First-principles data

A (001)-oriented surface of ScBN2 (space group C2/m, monoclinic) (film thickness 14.6 Å) was studied in r2SCAN+rVV10, where its EA equals 4.3 eV.
A (010)-oriented surface of MgAgInSe3 (space group Cm, monoclinic) (film thickness 4.2 Å) was studied in HSE12s, where its EA equals 3.6 eV.
Within HISS, the (100) surface of PbBiO2F (space group P21/m) (12.3 Å film) is found to have an EA of 2.1 eV.
Within PBEsol, a (11-20)-oriented surface of trigonal potassium hexahydridosilicate (film thickness 5.3 Å) is found to have an EA of 2.1 eV.
An isolated sheet of CrPS4 (chromium thiophosphate) (space group C2/m, monoclinic) (number of layers: 1) was studied in rev-vdW-DF2, where its EA equals 5.2 eV.
A (100)-oriented surface of LiGdO2 (space group Pnma, orthorhombic) (film thickness 11.3 Å) was studied in HSEsol, where its EA equals 2.1 eV.
Within PBEsol, the (100) surface of Pb2CdSeTe2 (space group Imm2) (8.7 Å film) is found to have an EA of 4.3 eV.
Within r2SCAN+D3(BJ), a (100)-oriented surface of TiGeO4 (space group C2/m, monoclinic) (film thickness 14.0 Å) is found to have an EA of 4.1 eV.
A (100)-oriented surface of InGaNSb (space group Pmn2_1, orthorhombic) (film thickness 5.7 Å) was studied in HISS (remark: doubtful: this k-mesh is coarse for a metal), where its EA equals 4.1 eV.
A slab model of the (100) surface of HgTlCl (≈9-Å-thick layer with the outermost Cl substituted by F, indices in the ordered crystal's lattice basis) was studied in PBEsol, where its EA equals 3.5 eV.
A (11-20)-oriented surface of GaAl3BAs5 (space group R3m, rhombohedral) (film thickness 3.9 Å) was studied in MS-PBEl, where its EA equals 3.7 eV.
The (100) surface of EuFCl (space group P4/nmm) (8.0 Å film) was studied in r2SCAN, where its EA equals 1.4 eV.
An isolated sheet of HfP2O6F2 (space group P-3m1, trigonal) (number of layers: 1) was studied in r2SCAN+D3(BJ), where its EA equals 2.7 eV.
Within LDA, a sheet of Sb2SSeTe (space group Cm) (1 layer) (remark: doubtful) is found to have an EA of 5.0 eV.
Within HSE06, the (11-20) surface of AlB3N4 (space group R3m) (6.7 Å film) is found to have an EA of 2.9 eV.
Within HSE06, a (111)-oriented surface of Rb2ReI6 (space group Fm-3m, cubic) (film thickness 13.0 Å) (remark: not the ground state) is found to have an EA of 3.9 eV.
A (11-20)-oriented surface of Sr2AuN (space group R-3m, rhombohedral) (film thickness 3.8 Å) was studied in rev-vdW-DF2, where its EA equals 2.2 eV.
Within HSE06, a (110)-oriented surface of In3NP2 (space group Cmc2_1, orthorhombic) (film thickness 11.5 Å) is found to have an EA of 4.1 eV.
A (010)-oriented surface of BeZn2S3 (space group Imm2, orthorhombic) (film thickness 11.0 Å) was studied in HSE06, where its EA equals 2.6 eV.
Within PBEsol, a (11-20)-oriented surface of Mg3N2 (magnesium nitride) (space group R-3c, rhombohedral) (film thickness 5.4 Å) is found to have an EA of 2.7 eV.
An isolated sheet of SbTeCl (space group P3m1, trigonal) (2 layers thick) was studied in rVV10 (remark: doubtful), where its EA equals 6.4 eV.
A (10-10)-oriented surface of VMoF6 (space group R-3, rhombohedral) (film thickness 7.4 Å) was studied in LDA+U, where its EA equals 5.8 eV.
A (11-20)-oriented surface of Ga3BN2P2 (space group P3m1, trigonal) (film thickness 6.7 Å) was studied in WC, where its EA equals 4.1 eV.
Within HSE06, a (100)-oriented surface of ScCuOS (space group P4/nmm, tetragonal) (film thickness 10.8 Å) (remark: doubtful: the cells may differ in a second way, such as a distortion that only some of them made, so their differences needn't come from the stated change) is found to have an EA of 2.0 eV.